DFT results

| compound | space group | method | density-of-states mass of the electrons [mₑ] | density-of-states mass of the holes [mₑ] | electrons' least distance to the next band, among the states near their edge [eV] | electron mass in the lightest direction [mₑ] | electron mass in the heaviest direction [mₑ] | distance from the electrons' edge to the other spin's [eV] |
|---|---|---|---|---|---|---|---|---|
| SrCa₂O₃ | C2/m | r2SCAN | 1.08 | 3.39 | 0.98 | 0.53 | 0.61 | 0.00 |